Calculated properties

- LaNO2Ti (I212121): HSE06 hybrid DFT calculated widest band gap in the vicinity of the Fermi level 2.282 eV, calculated gap between the highest occupied and lowest unoccupied levels 2.282 eV
- GeN8Si5 (I-4): r2SCAN+D3(BJ) ε_∞ (isotropic average) 4.530
- Mo6C5 (C2/m), (110) surface, 13.2 Å film: r2SCAN+SOC electronic DOS in a window of about ±0.2 eV centered on the Fermi energy 0.402 states/eV per atom
- Ge3Si (P3m1), (11-20) surface plane, 7.9-Å-thick slab passivated with hydrogen: HSE06 hybrid DFT electron affinity χ 3.01 eV
- Al4CuNi3 (P4/mmm): DFT (PBEsol) electronic DOS in a window of about ±0.4 eV centered on the Fermi energy 0.324 states/eV per atom
- rhombohedral Sb (R-3m), (11-20) surface, 6.6 Å film: optB88-vdW VBM depth below vacuum 4.82 eV
- R8 Ge (R-3), As_Ge (site 2 of 2), sublattice concentration 1/32: vdW-DF-C09 (remark: doubtful: it includes the strain energy of another functional's geometry) ΔE_sub 0.19 eV
- C54 TiSi2 (Fddd): DFT (PBEsol) electronic DOS in a window of about ±0.2 eV centered on the Fermi energy 0.366 states/eV per atom
- CNNb2 (P-6m2), (11-20) surface plane, 8.9 Å thin film: DFT (PBE) (remark: doubtful: it includes the strain energy of another functional's geometry) E_surf 2.69 J m-2
- N3TiZr2 (P-3m1), (10-10) surface plane, 8.2 Å thin film: DFT (PBEsol) ⟨d_NN⟩ 2.081 Å, height difference between the highest and lowest nuclei in the film 6.986 Å, minimum nearest-neighbour distance 1.919 Å
- InN2Sc (R-3m): PET-OMAD-S (machine-learned potential) (remark: without LO-TO splitting) top zone-centre optical mode 569 cm⁻¹
- MoN3Nb2 (P-6m2), neutral v_Nb, cell size N_atoms = 24: DFT (PBEsol) average outward movement of the atoms coordinating the defect site 0.070 Å, largest displacement magnitude among host-lattice atoms 0.091 Å
- LuN3Sc2 (Immm), (010) surface plane, 4.6 Å thin film: MACE-MPA-0+D3(BJ) (machine-learned potential) E_surf 1.56 J m-2
- Al2GaSiSr (P-3m1), (11-20) surface plane, 8.4 Å thin film: DFT (PBE) ⟨d_NN⟩ 2.664 Å, height difference between the highest and lowest nuclei in the film 6.875 Å, minimum nearest-neighbour distance 2.479 Å
- CoAl, (100) film, about 8 Å thick (on the ordered crystal's own axes), with Si for the outermost Al: DFT (PBE) ⟨d_NN⟩ 2.403 Å, thickness between the outermost atoms 6.464 Å, first-neighbor distance from a substitutional site to the film's host atoms 2.387 Å
- GeN2OSi (Cm): WC calculated bandgap energy 3.38 eV
- chalcopyrite CdGeP2: DFT (PBEsol) (remark: doubtful) static dielectric constant κ 15.1; vs experimental value: static permittivity 12.02 (chalcopyrite)
- GaInO8Sc2Zn2 (Cm): HSE06+D3(BJ)-ATM calculated widest band gap in the vicinity of the Fermi level 3.469 eV, calculated gap between the highest occupied and lowest unoccupied levels 3.469 eV
- zircon-type O4SiZr: DFT (PBEsol) (remark: doubtful) lattice parameter a 6.616 Å; vs experimental value: a = 6.604, c = 5.979 Å (zircon, powder, synthetic, undoped, X-ray diffraction)
- Ru3Sc2Ti (P-3m1): PET-OMat-S (machine-learned potential) polycrystalline shear wave velocity 2.853 km/s, θ_D^el 379.2 K
- Bi3GeSbTe7 (P3m1), neutral O_i, relative to the pure elements, supercell of 36 atoms: rVV10 energy of formation -0.62 eV
- Mn3Ge (P63/mmc), (0001) surface, 8.2 Å film: DFT (PBEsol) ⟨d_NN⟩ 2.463 Å, height difference between the highest and lowest nuclei in the film 6.505 Å, minimum nearest-neighbour distance 2.439 Å
- Mo2Ga5 (P4/mbm), (100) surface, 4.6 Å film: DFT (PBEsol) electronic DOS in a window of about ±0.2 eV centered on the Fermi energy 0.473 states/eV per atom
- MgS3Zn2, (010) surface slab, roughly 12 Å in thickness, a {110} face of the cubic parent, outermost sulfur substituted with selenium: DFT-LDA ⟨d_NN⟩ 2.314 Å, thickness between the outermost atoms 10.29 Å, first-neighbor distance from a substitutional site to the film's host atoms 2.336 Å